Computed values

Crystal, Symmetry, System, Theory, Remark, Result
amorphous indium zinc oxide with an atomic In:Zn ratio of 2:1, -, "O atom (bonded to 2 In and 2 Zn; 3.60 Å from the defect) at an O vacancy holding one H (charge +1; as H on metal; the missing O was bonded to 3 In and 1 Zn; nearest metals In at 2.3 Å, In at 2.4 Å, In at 2.4 Å, Zn at 2.7 Å and In at 2.9 Å)", LAK on r²SCAN geometries, "such values missed their lab check; a learned potential made the glass; the structure isn't a minimum in HSE06; includes a lasting rearrangement of the glass; the sign means little, as η is near 1", ¹⁷O quadrupole coupling C_Q (eQV_zz/h) -2.88 MHz
amorphous indium gallium zinc oxide with an atomic ratio of In:Ga:Zn = 3:2:1, -, "Ga atom (neighbours O at 1.87, 1.89, 1.92, 1.94 and 2.02 Å; nearest metal Ga at 3.05 Å; 2.59 Å from the defect) at interstitial H (charge +1; as a hydroxyl; nearest metals Ga at 2.4 Å, Ga at 2.6 Å, Ga at 2.6 Å, In at 2.6 Å and In at 2.9 Å)", DFT-r2SCAN, "not checked against measurements; a learned potential made the glass; without the cell's charged background, about 0.2 eV higher per unit of positive charge; with the core hole its sign may differ", "initial-state Ga 1s core-level binding energy shift relative to the Ga average in the defect-free film 0.30 eV; Ga 1s binding energy shift without final-state effects, relative to the same atom in the absence of the defect 0.34 eV"
rhombohedral barium titanate, -, Cd_Ba center, DD-RSH-CAM, a further charge may be stable, highest stable defect charge state 4 e; q_min (lowest stable charge state) 0.00 e
4H-SiC, P63mc, "Cl on C's site next to Ga on Si's site, 4H polytype, charge -2, on the C site with 4 Si at 1.88 to 1.90 Å and the Si site with 4 C at 1.88 to 1.89 Å", DFT-r2SCAN, -, average Bader charge of 3 C atoms 2.4 Å from the defect center -2.53 e; Bader effective charge of an individual Si atom at a distance of 2.7 Å from the defect center 2.77 e; average Bader charge of 2 Si atoms 3.1 Å from the defect center 1.92 e; Bader effective charge of an individual Si atom at a distance of 3.2 Å from the defect center 2.80 e; Bader effective charge of an individual C atom at a distance of 3.3 Å from the defect center -2.79 e; average Bader charge of 2 C atoms 3.8 Å from the defect center -2.84 e
cubic ordered Ga0.25Al0.75P, "P-43m, cubic", "Re_Ga center, atomically ordered alloy", G₀W₀@r²SCAN + r²SCAN relaxation energies, "spin-orbit coupling matters here, and is left out; less sure for a partly filled d or f shell; not converged with the cell's size; not checked against measurements", donor level (0/1+) above Ev 1.08 eV; acceptor ionization energy (1-/0) 2.30 eV
"Si(111), with one OH on each top Si atom", -, "ordered monolayer of the aminosilane C14H16F17NSi (O-H* + R-SiMe2(NMe2) → O-SiMe2R* + HNMe2, R = 1H,1H,2H,2H-perfluorodecyl), 2.61 molecules per nm², 1 per cell", optB88-vdW on rev-vdW-DF2 geometries, this kind of calculation missed its lab check; such changes were mostly too negative, "work function shift relative to the uncoated surface, from the vacuum potential step in the absence of band bending 0.85 eV"
Si3N4 on Si(001), -, Si atom (bonded to 3 Si at 2.37 to 2.43 Å; 3.6 Å from the defect's centre; 9.3 Å into the Si from the other interface) at a Si vacancy (charge -2; 9.3 Å into the Si from the interface) in a stack, DFT-HSE06, one small model of the interface, ground-state IAO charge of Si -0.17 e
bare Ru(0001), -, "C atom (bonded to 3 H and Zn; one of 2 alike) of intact adsorbed ZnMe2, coverage 0.99 per nm²", RPBE ΔSCF on r²SCAN+rVV10 geometries, "not checked against measurements; at best metastable, as a reacted form is lower", "ΔBE(C 1s) + Φ(adsorbate-free surface), relative to C coordinated to 3 H and one Zn in gaseous ZnMe2 -1.40 eV"
amorphous In-Ga-Zn oxide (In:Ga:Zn = 2:3:1), -, "O atom (bonded to 3 Ga at 1.83 to 1.92 Å), defect-free, quenched sample 8", LAK on r²SCAN geometries, such values missed their lab check; a learned potential made the glass, ¹⁷O quadrupole coupling C_Q (eQV_zz/h) 5.08 MHz
H at an interstitial site in amorphous In-Si oxide (In:Si = 5:1 at. ratio), -, averaged over samples, HSE06 + transition-state theory with r²SCAN prefactors, "a learned potential made the glass; the activation energy is too high, to judge by measurements on In-Ga-Zn oxides", "activation energy of the defect diffusion coefficient, charge +1, 100–400 °C 1.31 eV"
polar orthorhombic (Pca21) HfO2 with Na on 6.25% of the cation sites and compensating vacancies on 4.69% of the O sites, -, "zero external stress, single Hf30Na2O61 SQS cell, concerted ferroelectric switching via tetragonal geometry", DFT-PBEsol, not checked against measurements; the tetragonal structure is distorted, polarization reversal barrier 13.8 meV per formula unit; total energy change on polarization reversal with the dopant configuration frozen 7.4 meV per formula unit; half the switched polarization along c 37.9 μC/cm²
AlN(10-10) with NH2 and H coadsorbed one per site on all first-layer Al and N atoms respectively, -, "band of the bend of NH bonded to three Al (the 2nd highest in wavenumber of 3 such; one mode per cell) at the reacting site after the step N-H* + N-Hf(NH2)3* → (N)2Hf(NH2)2* + NH3 (earlier: HfCl4 binds at N-H and loses Cl as HCl, then NH3 replaces the grafted group's Cl with NH2, releasing HCl (three times)), computational cell 0.9 nm² in area", rev-vdW-DF2, not checked against measurements; the product may have lower forms, out-of-plane IR intensity per cell 0.0 km/mol